First-principles data

Task: estimate the LDA on r2SCAN+rVV10 geometries result for a slab model of the orthorhombic Pca21 Hf0.5Zr0.5O2 (110) surface (free-standing, 8 cation layers) ([001] polar axis, Hf and Zr on alternating atomic planes, H2O adsorbed on both surfaces at 4 per 37 Å² each) (remark: not checked against measurements; some molecules are loosely bound and turn easily; sensitive to the arrangement of H).
Answer: magnitude of the vacuum potential step across the slab 0.00 eV

Task: estimate the rev-vdW-DF2 result for an ordered monolayer of the alkyne C20H38 (R-C≡CH → RCC* + ½ H2, R = octadecyl) on clean Au(111) single-crystal surface (molecular coverage 4.58 nm⁻², 1 per periodic cell) (remark: this kind of calculation missed its lab check; such tilts were far too large; without the herringbone reconstruction).
Answer: chain tilt with respect to the substrate normal 39 degrees